DFT results

According to r2SCAN+rVV10, Sr₂GeCl₆ [P2₁/c] has an energy offset between the first and second valence bands of 0.00 eV.
According to DFT-r2SCAN, SrCeS3 [Pnma] has an energy offset between the first and second valence bands of 0.00 eV.
According to r2SCAN+rVV10, Ba2SrB2S6 [C2/m] has an energy offset between the first and second valence bands of 0.01 eV.
At the r2SCAN+rVV10 level, Bi₂SmTl₃Se₆ [C2/m] shows an energy offset between the first and second valence bands of 0.75 eV.
At the DFT-r2SCAN level, SnCuYSe₃ [Cmcm] shows an energy offset between the first and second valence bands of 0.00 eV.
According to DFT-r2SCAN, Sc₂LiNaF₈ [Cmmm] has an energy offset between the first and second valence bands of 0.01 eV.
At the DFT-r2SCAN level, LiDyZrS4 [Imma] shows an energy offset between the first and second valence bands of 0.04 eV.
According to r2SCAN+rVV10, Bi₂ErTl₃S₆ [C2/m] has an energy offset between the first and second valence bands of 0.66 eV.
At the r2SCAN+rVV10 level, RbAtF [I4/mmm] shows an energy offset between the first and second valence bands of 1.11 eV.
At the r2SCAN+rVV10 level, MgHoRbBr₆ [P-31c] shows an energy offset between the first and second valence bands of 0.00 eV.
At the DFT-r2SCAN level, PdCaF₆ [R-3m] shows an energy offset between the first and second valence bands of 0.08 eV.
At the DFT-r2SCAN level, NbTlLi₂S₄ [I-42m] shows an energy offset between the first and second valence bands of 0.69 eV.
At the r2SCAN+rVV10 level, C18H16FNO2 [P21] shows an energy offset between the first and second valence bands of 0.00 eV.
According to r2SCAN+rVV10, NaK₃Rb₂Br₆ [C2/m] has an energy offset between the first and second valence bands of 0.00 eV.
At the DFT-r2SCAN level, Al₂Na₂Se₃ [C2/m] shows an energy offset between the first and second valence bands of 0.84 eV.
According to r2SCAN+rVV10, C₈H₂₀NiO₄P₂S₄ [P2₁/c] has an energy offset between the first and second valence bands of 0.00 eV.
According to r2SCAN+rVV10, C₉H₁₁FN₂O₃ [P-1] has an energy offset between the first and second valence bands of 0.17 eV.
At the DFT-r2SCAN level, HfZrIr2As2 [Pm] shows an energy offset between the first and second valence bands of 0.00 eV.
According to r2SCAN+U, ScCoBa₃O₆ [R-3c] has an energy offset between the first and second valence bands of 0.00 eV.
According to r2SCAN+rVV10, P₄O₆S₄ [I-4c2] has an energy offset between the first and second valence bands of 0.00 eV.
According to DFT-r2SCAN, ScRb₂F₅ [C2/m] has an energy offset between the first and second valence bands of 0.00 eV.
At the r2SCAN+rVV10 level, Ga₂Mg₂Te₅ [P-3m1] shows an energy offset between the first and second valence bands of 0.00 eV.
According to DFT-r2SCAN, RhBa₃TlO₆ [R-3c] has an energy offset between the first and second valence bands of 0.00 eV.
At the r2SCAN+rVV10 level, Cs2RbSrBr5 [Immm] shows an energy offset between the first and second valence bands of 0.00 eV.
At the r2SCAN+rVV10 level, Bi2OSe2 [Cmc21] shows an energy offset between the first and second valence bands of 0.31 eV.
According to r2SCAN+rVV10, C₁₂H₁₉Ga [P-1] has an energy offset between the first and second valence bands of 0.06 eV.
According to r2SCAN+rVV10, C28H26N4O4 [P-1] has an energy offset between the first and second valence bands of 0.03 eV.
At the DFT-r2SCAN level, Tb₂GeNbN₅ [Cmc2₁] shows an energy offset between the first and second valence bands of 0.03 eV.
According to DFT-r2SCAN, silver diphosphide (AgP₂) [P2₁/c] has an energy offset between the first and second valence bands of 0.97 eV.
According to r2SCAN+rVV10, K2NaTlP2 [Ibam] has an energy offset between the first and second valence bands of 0.12 eV.
At the r2SCAN+rVV10 level, PtNaCsBr₆ [P312] shows an energy offset between the first and second valence bands of 0.00 eV.
According to r2SCAN+rVV10, magnesium antimonide (Mg₃Sb₂) [Fdd2] has an energy offset between the first and second valence bands of 0.13 eV.